Calculated properties

the interface of In0.5Al0.5As on In0.5Ga0.5As(001) | HSE | valence band offset ΔEv (positive if lower in In0.5Ga0.5As) -0.21 eV | conduction band offset ΔEc (positive if lower in In0.5Ga0.5As) 0.61 eV
Al0.25Ga0.75As/GaAs(001) interface | HSE | valence band offset ΔEv (positive if lower in GaAs) -0.13 eV | conduction band offset ΔEc (positive if lower in GaAs) 0.19 eV